DFT results

tetragonal Nb8Ga (I4/mmm, No. 139) | PET-OMAD-S (machine-learned potential) | lowest optical phonon at the zone centre (negative if imaginary): 73.53 cm⁻¹
tetragonal LaV2Si2C (P4/mmm, No. 123) | PET-MAD-S 1.6 (machine-learned potential) | lowest optical phonon at the zone centre (negative if imaginary): 145.0 cm⁻¹